DFT results

Within DFT-LDA, polar orthorhombic (Pca21) HfO2 with Ca on 6.25% of the cation sites and compensating vacancies on 3.12% of the O sites ((111) film at -2% biaxial strain, one quasi-random Hf30Ca2O62 cell) (remark: not checked against measurements) is found to have a lattice constant a of 5.146 Å, a lattice constant b of 4.946 Å and a lattice constant c of 5.012 Å.

wurtzite Al0.67Sc0.33N with Y on 16.7% of the cation sites ((0001) film at +2% biaxial strain, one quasi-random Al24Sc16Y8N48 cell) was studied in GGA-PBEsol (remark: not checked against measurements), where its lattice constant a equals 3.481 Å and its lattice constant c equals 4.775 Å.

Cd-doped wurtzite ZnO with Cd on 25% of cation sites ((0001) film at +2% biaxial strain, one quasi-random Zn36Cd12O48 cell) was studied in r2SCAN+rVV10 (remark: not checked against measurements), where its lattice constant a equals 3.386 Å and its lattice constant c equals 5.166 Å.

Within r²SCAN, Ta3B2 (No. 127) is found to have a lattice constant a of 6.181 Å and a lattice constant c of 3.287 Å. In experiments on it, a = 6.184 Å (U3Si2 type).

In-doped wurtzite AlN with In on 16.7% of cation sites ((0001) film at -1% biaxial strain, one quasi-random Al40In8N48 cell) was studied in r2SCAN+rVV10 (remark: not checked against measurements), where its lattice constant a equals 3.140 Å and its lattice constant c equals 5.130 Å.

Within GGA-PBEsol, Mg/Zr co-doped zinc-blende AlN (16.7% Mg and 16.7% Zr, as fractions of cation sites) (stress-free, one quasi-random Al32Mg8Zr8N48 cell) (remark: not checked against measurements) is found to have a lattice constant a of 4.528 Å.

Within DFT-LDA, an anatase cell of 8 TiO2 units with gadolinium replacing 1 of the titanium atoms and 1 H in the interstices (lowest arrangement found, stress-free, space group P1, the ideal anatase cell's axes a ≤ b) (remark: not checked against measurements) is found to have a lattice constant a of 3.717 Å, a lattice constant b of 3.729 Å, a lattice constant c of 10.143 Å, a volume per formula unit of 35.13 Å³ and a largest deviation of a cell angle from 90° of 1.5 degrees.

NaCl-type AlN with Yb substituting 4.17% of the cations (stress-free, one quasi-random Al46Yb2N48 cell) was studied in GGA-PBEsol (remark: not checked against measurements), where its lattice constant a equals 4.088 Å.

rock salt AlN whose anion sites are 6.25% O and whose cation sites are 2.08% vacant, the vacancies compensating the O (stress-free, Al47N45O3 cell) was studied in GGA-PBEsol (remark: not checked against measurements), where its lattice constant a equals 4.042 Å.

Within r2SCAN+rVV10, Al-doped wurtzite Ga0.75Sc0.25N with Al on 25% of cation sites (stress-free, one quasi-random Ga24Sc12Al12N48 cell) is found to have a lattice constant a of 3.252 Å and a lattice constant c of 5.129 Å.

NaCl-type GaN with Sc substituting 66.7% of the cations (stress-free, one quasi-random Sc32Ga16N48 cell) was studied in r2SCAN+rVV10, where its lattice constant a equals 4.408 Å.

the perovskite compound LaAlO3 ((001) film at -2% biaxial strain, space group I4/mcm, pseudocubic axes a ≤ b) was studied in r2SCAN+rVV10 (remark: not checked against measurements), where its lattice constant a equals 3.705 Å, its lattice constant b equals 3.705 Å, its lattice constant c equals 3.850 Å, its volume per formula unit equals 52.85 Å³ and its mean bond angle at the anions that join octahedra equals 172.0 degrees.